DFT results

| crystal | space group | method | total magnetic moment per atom [μB/atom] |
|---|---|---|---|
| PtFe2 | Fm-3m | PBEsol | 2.16 |